With HSE06-D3(BJ)//r2SCAN+rVV10, we obtain for the reaction [C2H2N3]* + Ru(EtCp)2 → EtCp* + [C2H2N3]Ru(EtCp) (Ru(EtCp)2 = bis(ethylcyclopentadienyl)ruthenium) at a full inhibitor layer of 1,2,4-triazole (bound by triazole + OH* → C2H2N3* + H2O; 3.4 per nm²) on amorphous SiO2 film surface with an areal OH density of 4.1/nm² (simulation cell cross-section 1.45 nm²) (remark: not checked against measurements; a higher saddle may lie on the way; from a constrained structure, not a true saddle; one patch of a glass that a learned potential made; the slab has a lower form) a transition-state energy (relative to the separated reactants) of 2.54 eV and an activation barrier (from the adsorbed state) of 3.36 eV.

With optB88-vdW//r2SCAN+rVV10, we obtain for the reaction RuCp2 → C10H9Ru* + H* (by C-H scission; RuCp2 = bis(cyclopentadienyl)ruthenium) at a full inhibitor layer of butanal (bound by butanal → C4H7O* + ½ H2; 3.8 per nm²) on Ru (0001), bare (simulation cell cross-section 1.57 nm²) (remark: not checked against measurements; the inhibitors move aside, over an unknown barrier) a transition-state energy (relative to the separated reactants) of 1.07 eV, an activation barrier (from the adsorbed state) of 1.90 eV, a shift of the transition-state energy by the inhibitor (inhibited less uninhibited surface, each at its best site) of 2.63 eV and a reaction energy (from the separated reactants to the adsorbed products) of -0.29 eV.

With r2SCAN+rVV10, we obtain for the reaction [C2H4S2]H* + MoCl5 → [C2H4S2]MoCl4* + HCl at a full inhibitor layer of 1,2-ethanedithiol (bound by ethanedithiol + NH2* → C2H5S2* + NH3; 3.4 per nm²) on NH2/NH-terminated amorphous Si3N4 (4.3 NH2/nm², 4.3 NH/nm²) (simulation cell cross-section 1.16 nm²) (remark: not checked against measurements; its edge-sharing tetrahedra may be unusually reactive; one patch of a glass that a learned potential made; the reference layer relaxed to a lower form; the slab has a lower form) a transition-state energy (relative to the separated reactants) of -0.34 eV, an activation barrier (from the adsorbed state) of 0.73 eV, a reaction energy (from the separated reactants to the adsorbed products) of -0.98 eV and a reaction energy (from the separated reactants to the separated products) of -0.56 eV.